Simulation summary

Calculations on the reaction SnCl4* → Sn vacancy + SnCl4(g) at a top Sn atom (originally bonded to 6 F) on (001)-oriented SnF4 surface (A = 1.65 nm² per surface cell) with RPBE//r²SCAN+rVV10 (remark: not checked against measurements; a state may be metastable) yield an energy change on desorption of the etch product of -0.67 eV.

With LDA on r²SCAN+rVV10 geometries, we obtain for a freestanding GaN thin film with (0001) orientation and 5 cation layers derived from the wurtzite structure (P63mc) (clean surface) (remark: not checked against measurements; unsure, as the film's gap is nearly or fully closed in r2SCAN+rVV10; includes the effect of the field from its faces' net charge; it may have no barrier to the lower form; only metastable) a slab energy in excess of the bulk crystal divided by the total area of both surfaces of 3.168 J/m2 and a relative energy (bulk P63mc wurtzite taken as zero) of 694.6 meV per cation.

Calculations on H at the Σ7(321)[-111] symmetric tilt GB in bcc Mo (interstitial solute, areal density 5.38 nm⁻²) with r²SCAN yield a shortest H–Mo interatomic distance of 1.94 angstrom, a Bader charge qB of the H impurity of -0.48 e and an expansion normal to the boundary relative to the clean boundary of 0.09 angstrom.

Calculations on an O atom (neighbours Ga at 1.84 Å (which has 4 O), Ga at 1.86 Å (4 O), In at 2.16 Å (6 O)) in amorphous mixed oxide of indium, gallium and zinc in the atomic proportions 1:3:2 (non-defective cell, melt-quench realization 4, spectrum broadened by 1 eV, photon energies calibrated using the experimental ZnO peak) with r²SCAN with half a core hole (remark: such values missed their lab check; a learned potential made the glass) yield a X-ray absorption onset E_onset at the O K edge (0.25 Mb criterion) of 532.42 eV, an intensity-weighted mean energy of the O K-edge absorption (528–548 eV) of 539.43 eV, a position of the 1st of 3 absorption peaks at the O K edge of 534.2 eV, an energy position of oxygen K-edge XANES peak 2 of 3 of 539.0 eV and a position of the 3rd of 3 oxygen K-edge X-ray absorption peaks of 546.8 eV.

Calculations on the etch step *AlF + HF(g) → *AlF-F + H (on 1 N) (HF splitting its H-F bond) on AlN(10-10), with one F on each top Al and one H on each top N (0.93 nm² cell) with r²SCAN+rVV10 (remark: the saddle covers only a later part of the step) yield a change in outward dipole moment per cell from the initial surface to the transition state of 0.13 e Å.

With r²SCAN, we obtain for the hcp Ru(0001) / 6 atomic planes of Ta-terminated anti-CdI2-type Ta2N(0001) / hcp Ru(0001) junction (bottom/middle/top, surface cell ratio 9:7:9, ε_max = 0.2%, in-plane rotation of close-packed rows between adjacent crystals 19° (lower interface), 19° (upper interface)) (remark: an idealized interface) a d_int (lower Ru to Ta2N) of 2.25 angstrom, a shortest Ru-N contact at the bottom Ta2N-on-Ru interface of 3.57 angstrom and a shortest Ru-Ta contact at the bottom Ta2N-on-Ru interface of 2.47 angstrom.

With LAK on r²SCAN+rVV10 geometries, we obtain for Nb-doped 2H-WSe2 (P63/mmc, 12.5% of W sites substituted, 2.0×10²¹ cm⁻³) (bulk layered structure, periodically repeated neutral impurities, r2SCAN+rVV10 lattice of the pure host, spin-orbit coupling not included) (remark: not checked against measurements) a supercell magnetic moment per dopant atom of 0.21 Bohr magnetons, a Nb magnetic moment of 0.03 Bohr magnetons and a magnetic moment on the atoms neighboring Nb of 0.01 Bohr magnetons.

Calculations on the Al(CH3)3* + RhCl(PF3)2* → Al(CH3)3Cl* + Rh(PF3)2* step on the (110) surface of RhAl with mixed Al/Rh termination with harmonic transition-state theory on optB88-vdW//rev-vdW-DF2 (remark: the same calculation in rev-vdW-DF2 missed its lab check on barriers; only an estimate, as no saddle converged) yield a lg(kf/s⁻¹) at 200 °C, site-normalised, unit coverages of 9.1, a lg(kf/s⁻¹) at 300 °C, site-normalised, unit coverages of 9.5 and a lg(kf/s⁻¹) at 400 °C, site-normalised, unit coverages of 9.7.

With HSE06 (partly with r²SCAN force constants) + T-matrix and Boltzmann transport, we obtain for a Fe interstitial defect (Fe_i) in AlAs (RTA at 300 K, 1×10^20 uncharged defects per cm³, each with 2 unpaired electrons) (remark: the same calculation in r2SCAN missed its lab check; leaves out scattering by the defect's spin or reorientation) a phonon frequency at 50% cumulative lattice thermal conductivity of 1.9 THz and a MFP below which phonons contribute 50% of the lattice thermal conductivity of 270 nm.

Calculations on wurtzite AlN with Ca on 16.7% of the cation sites and Ti on 16.7% of the cation sites ((0001) film at +3% biaxial strain, one quasi-random Al32Ca8Ti8N48 cell, single domain) with PBEsol (remark: not checked against measurements) yield an elastic stiffness constant C11 of 245 GPa, an elastic stiffness constant C12 of 108 GPa, an elastic stiffness constant C13 of 106 GPa, an elastic stiffness constant C33 of 162 GPa and an elastic stiffness constant C44 of 94 GPa.

With harmonic transition-state theory on RPBE//rev-vdW-DF2, we obtain for NH3* → NH2* + H* on Cp-precovered Ru(0001) (1.9 Cp/nm²) (lateral cell area: 1.59 nm²) a log10(kf/s⁻¹) at 200 °C of 3.2, a log10(kf/s⁻¹) at 300 °C of 4.9, a log10(kf/s⁻¹) at 400 °C of 6.2 and a log10 of the reverse rate coefficient in s⁻¹ per surface site at 300 °C, for unit coverages of the reacting species of 2.6.

Calculations on C4H5NO4²⁻ coordination to aqueous [Cu(H2O)4]⁺ forming [Cu(C4H5NO4)(H2O)]⁻ with loss of 3 H2O (ligand, in any protonation state: iminodiacetate) with ωB97M-V/SMD//B3LYP-D4 with 12 explicit outer waters (remark: this method missed its lab check; the method's mean absolute error on like measurements is 1.8 log units; a structure keeps a stray imaginary mode) yield a log10 K_assoc at T = 25 °C of 6.2 and a standard Gibbs free energy of reaction at 25 °C of -35.6 kJ mol⁻¹.